With r²SCAN, we obtain for VMn<sub>2</sub>Ni<sub>9</sub> in P4/mmm, no. 123 a d ln M/d ln V of 0.68 and a K of 201 GPa.
Calculations on HfPt<sub>2</sub>Zn in Pmmn, no. 59 with r²SCAN yield a volume per atom of 16.0 Å^3/atom.
Calculations on AuIrS<sub>2</sub> in P6<sub>3</sub>/mmc, no. 194 with r²SCAN yield an incompressibility of 130 GPa.
With r²SCAN, we obtain for Ca<sub>3</sub>AuGe<sub>3</sub> in C2/m, no. 12 an interband ε<sub>2</sub> at 0.5 eV of 12, an interband ε<sub>2</sub> at 0.75 eV of 9.4, an interband ε<sub>2</sub> at 1 eV of 13, an interband ε<sub>2</sub> at 1.25 eV of 12, an interband ε<sub>2</sub> at 1.5 eV of 11 and an interband ε<sub>2</sub> at 2 eV of 14.
Calculations on ordered Ga<sub>0.5</sub>Al<sub>0.5</sub> in I4<sub>1</sub>/amd, no. 141 with r²SCAN yield a V<sub>zz</sub>(Ga) of 2.86 ×10²¹ V/m², a η of the EFG at Ga of 0.00, a Ga NQCC (absolute value) of 11.8 MHz, a highest zero-field quadrupole resonance frequency of the Ga nuclei of 5.91 MHz, a V<sub>zz</sub>(Al) of -0.17 ×10²¹ V/m² and a η of the EFG at Al of 0.00.
Calculations on AuSb in P63/mmc with r²SCAN yield a width of the hyperbolic region of 0.00 eV and a mean interband ε″ (800–2500 nm) of 26.
With r2SCAN+rVV10, we obtain for RbAgScBr<sub>5</sub> in C2/c, no. 15 an average Bader charge of Rb of 0.86 e, an average Bader charge of Ag of 0.50 e, an average Bader charge of Sc of 1.93 e and an average Bader charge of Br of -0.66 e.
Calculations on YInSn<sub>2</sub> in P4/mmm, no. 123 with r²SCAN yield a ρλ along the worst axis of 11.8 ×10⁻¹⁶ Ω m².
Calculations on SrNiPtGe<sub>2</sub> in I-4m2, no. 119 with r²SCAN yield a mean Bader atomic volume of strontium of 17.8 Å^3, a mean Bader atomic volume of nickel of 15.0 Å^3, a mean Bader atomic volume of platinum of 23.3 Å^3 and a mean Bader atomic volume of germanium of 19.3 Å^3.
Calculations on CsBaCoF<sub>6</sub> in Imma, no. 74 with r2SCAN+U shifted to the HSE06 gap yield a static refractive index n(0) of 1.52, a high-frequency dielectric constant ε<sub>∞</sub> of 2.31, an index of refraction at 589 nm of 1.54, a long-wavelength Δn of 0.041, a birefringence at 589 nm of 0.047 and an Abbe number of 41.
With r2SCAN+rVV10, we obtain for TaSeS in P3m1, no. 156 a R(450 nm) of 22 %, a R(550 nm) of 39 %, a R(633 nm) of 50 % and a R(650 nm) of 51 %.
Calculations on CaCo2Si in R-3m with r²SCAN yield a mean Bader atomic volume of calcium of 15.3 Å^3, a mean Bader atomic volume of cobalt of 17.4 Å^3 and a mean Bader atomic volume of silicon of 21.7 Å^3.
Calculations on LaPd<sub>2</sub>Zn in R-3m, no. 166 with r²SCAN yield a V<sub>zz</sub>(La) of -9.72 ×10²¹ V/m², a η of the EFG at La of 0.00, a La NQCC (absolute value) of 48.4 MHz, a highest zero-field quadrupole resonance frequency of the La nuclei of 10.4 MHz, a V<sub>zz</sub>(Pd) of 8.57 ×10²¹ V/m² and a η of the EFG at Pd of 0.00.
With r²SCAN, we obtain for InO(OH) in Pmn21 a band gap pressure coefficient of 51.9 meV/GPa, a calculated dE_g/d ln V of -6.83 eV, a calculated hydrostatic deformation potential of the lowest direct gap (dE/d ln V) of -6.83 eV and a K of 132 GPa.
With r2SCAN+rVV10, we obtain for Rb<sub>3</sub>As<sub>2</sub>Cl<sub>9</sub> in P-3m1, no. 164 a basal-plane hole effective mass of 2.1 m₀ and a m<sub>h</sub>* (∥ c) of 0.51 m₀.
Calculations on the 121Sb Mössbauer spectrum of Sc<sub>4</sub>BiSb<sub>2</sub>Te in P2/m, no. 10 with r2SCAN+rVV10 yield an average isomer shift relative to InSb of 1.49 mm/s.
With r2SCAN shifted to the HSE06 gap + SOC, we obtain for CsTl2LaCl6 in R3 a photon energy hν at the 1 per micron onset of direct absorption of 5.23 eV, a calculated energy difference ΔE (absorption onset minus band gap) of 0.31 eV, a photon energy hν at the 10 per micron onset of direct absorption of 5.28 eV, a direct absorption coefficient at 589 nm of 0.00 per μm and an ideal PCE at 0.5 μm absorber thickness (direct transitions only) of 0.0 %.
Calculations on Ba<sub>5</sub>Al<sub>5</sub>Sn in P-6m2, no. 187 with r²SCAN yield a smallest aluminum–aluminum separation d<sub>min</sub> of 2.71 Å, a first-neighbor distance r(Ba–Al) of 3.50 Å and a first-neighbor distance r(Ba–Sn) of 3.50 Å.
With r²SCAN, we obtain for TaNbB4 in Immm a calculated VBM–CBM gap of 0.00 eV.
Calculations on TiTaRhIr in I-4m2, no. 119 with r²SCAN yield a first-neighbor distance r(Ta–Rh) of 2.74 Å, a first-neighbor distance r(Ti–Ir) of 2.74 Å and a first-neighbor distance r(Ti–Rh) of 2.74 Å.
With r2SCAN + SOC, we obtain for Rb<sub>2</sub>SiF<sub>6</sub> in Fm-3m, no. 225 an energy separation between the VBM and the split-off band of 0.033 eV, a valence-band spin splitting of 0.00 meV, a valence-band spin-splitting coefficient α of 0.00 eV Å, a magnitude of the conduction-band spin splitting of 0.00 meV and a spin-splitting coefficient α for conduction electrons of 0.00 eV Å.
With r²SCAN, we obtain for Sc<sub>2</sub>RhAl<sub>3</sub> in R-3m, no. 166 an electronic density of states at the Fermi level N(E<sub>F</sub>) of 0.59 per eV per atom.
Calculations on Cs<sub>2</sub>La<sub>2</sub>TeS<sub>3</sub> in P3m1, no. 156 with r2SCAN+rVV10 yield a calculated min. direct gap of 2.20 eV and a calculated fundamental gap including spin–orbit effects of 1.54 eV.
With r²SCAN, we obtain for defect stannite ZnGa2Se4 in I-42m a ratio of bulk modulus to shear modulus of 1.67, a longitudinal sound velocity v<sub>L</sub> of 4.02 km s⁻¹, a shear sound velocity of 2.32 km s⁻¹, an average sound velocity of 2.57 km s⁻¹, a Debye temperature θ<sub>D</sub> of 266 K and a theoretical minimum κ<sub>L</sub> of 0.58 W/mK.
Calculations on BaMn<sub>3</sub>(PO<sub>4</sub>)<sub>3</sub> in Imma, no. 74 with r2SCAN+U yield a m<sub>h</sub>* along b of 3.6 m₀, a m<sub>h</sub>* (∥ c) of 4.8 m₀ and a hole effective mass along a of 5.8 m₀.
With r²SCAN, we obtain for ScFePd<sub>6</sub> in P4/mmm, no. 123 a Drude plasma frequency of 4.04 eV, a square root of the mean-square Fermi velocity of 4.05 ×10⁵ m/s, a ρλ of 14.7 ×10⁻¹⁶ Ω m², a smallest principal plasma frequency of 3.74 eV, an ω<sub>p</sub>,max of 4.17 eV and a product of resistivity and electron mean free path along the most favourable axis of 13.8 ×10⁻¹⁶ Ω m².
With r²SCAN, we obtain for Tl<sub>5</sub>GaF<sub>8</sub> in F-43m, no. 216 an enthalpy of formation of -2.13 eV per atom.
With HSE, we obtain for Zn<sub>2</sub>GeS<sub>4</sub> in I-42m, no. 121 a calculated VBM–CBM gap of 3.62 eV.
With HSE, we obtain for RbLiMnCl<sub>4</sub> in P2<sub>1</sub>/m, no. 11 a calculated min. direct gap of 5.70 eV.
With r2SCAN+rVV10, we obtain for RbLiPuBr<sub>5</sub> in C2/c, no. 15 a total magnetic moment per atom of 0.62 μB/atom.
Calculations on CuGaCr<sub>4</sub>Te<sub>8</sub> in F-43m, no. 216 with r2SCAN+rVV10 yield an E<sub>F</sub>-referenced center of mass of the occupied Cr 3d partial DOS of -2.46 eV, a tellurium 5s occupation number per atom of 1.7, an E<sub>F</sub>-referenced center of mass of the occupied Te 5s partial DOS of -11.56 eV, a tellurium 5p occupation number per atom of 4.5 and an E<sub>F</sub>-referenced center of mass of the occupied Te 5p partial DOS of -3.14 eV.
Calculations on AuSb<sub>3</sub>S in P2<sub>1</sub>/m, no. 11 with r2SCAN+rVV10 yield a width of the hyperbolic region of 0.00 eV and a mean interband ε″ (800–2500 nm) of 58.